Computed values

Compound  Symmetry  System  Method  Result
iridium  No. 225  Si_Ir at the 1/2⟨110⟩ edge dislocation, b = 1/2⟨110⟩, ξ ∥ ⟨112⟩, (111) glide plane, defect repeated periodically every 9.4 Å along the line  PBEsol  shortest interatomic distance to Si in the bulk crystal 2.69 Å; Löwdin charge of Si in the bulk -0.22 e
Si2H6 adsorbed on Si-terminated tetragonal MoSi2(112) precovered with 4.0 N(CH3)2 per nm²  -  lateral cell area: 1.24 nm²  rev-vdW-DF2  net charge of the adsorbed species by Bader analysis 0.00 e; change in work function due to adsorption 0.06 eV; top harmonic vibrational frequency of the adsorbed species 2160 cm⁻¹